rVV10 run on Cu2TeBr6 (R-3), V_Br (q = 0), 36 atoms per supercell finished: net spin moment of the cell = 1 μB, largest spin moment on one atom = 0.303 μB
revTPSS run on NiMgP2O7 (C2) finished: largest spin moment on one atom = 1.678 μB
GGA-PBEsol run on Al6Pd5 (C2/m) (remark: doubtful: it relaxed to a cell whose proportions differ from the given one's by over 8%) finished: formation energy = -0.83 eV/atom
r2SCAN meta-GGA run on quadruple perovskite Cu3Fe4YO12 (Im-3), V_Cu (q = 0), 40 atoms per supercell (remark: doubtful) finished: mean outward shift of the defect site's first shell of neighbours = 0.167 Å, largest shift of a host atom = 0.170 Å